{"formula": "GeSi2N4", "sg": "R3m, no. 160", "case": "O_N defect (site 3 of 4), 1-in-16 replacement", "xc": "MACE-MPA-0 (machine-learned potential)", "substitution energy [eV]": -1.6}
{"formula": "β-InSe", "case": "two-dimensional crystal, 3 layers thick", "xc": "r2SCAN+D3(BJ)", "electron effective mass [electron masses]": 0.16}
{"formula": "PbSnI4", "sg": "R-3m", "case": "Al substituting for Sn, 1 in 4", "xc": "PBE+D3(BJ)", "lattice constant a [Å]": 4.469, "lattice constant c [Å]": 41.90, "mean distance from the doped site to its 6 nearest neighbours [Å]": 2.969, "change in volume per atom [%]": -2.084}
{"formula": "Os", "sg": "P63/mmc", "case": "neutral N interstitial, under +1.5% of biaxial strain in the (0001) plane, 36-atom cell, from the pure elements", "xc": "r²SCAN", "remark": "doubtful: it includes the strain energy of another functional's geometry", "formation energy [eV]": 3.3}